{"formula": "gaseous AlCl2(NH3)", "case": "name: amminedichloroaluminium", "xc": "binary-encounter-Bethe (BEB) theory on Hartree-Fock orbitals with an ωB97M-V threshold", "remark": "this method missed its lab check", "maximum total electron-impact ionization cross section [Å²]": 12.5}
{"formula": "gaseous In(NH2)2", "case": "name: diamidoindium", "xc": "binary-encounter-Bethe (BEB) theory on G0W0 levels//ωB97X-D3(BJ)", "remark": "this method missed its lab check", "maximum total electron-impact ionization cross section [Å²]": 10.6}
{"formula": "gaseous InCl3(NMe3)", "case": "name: trichloro(trimethylamine)indium", "xc": "binary-encounter-Bethe (BEB) theory on G0W0 levels//ωB97X-D3(BJ)", "remark": "this method missed its lab check", "maximum total electron-impact ionization cross section [Å²]": 25.0}
{"formula": "gaseous Zn(NH2)", "case": "name: amidozinc", "xc": "binary-encounter-Bethe (BEB) theory on G0W0 levels//ωB97X-D3(BJ)", "remark": "this method missed its lab check", "maximum total electron-impact ionization cross section [Å²]": 6.28}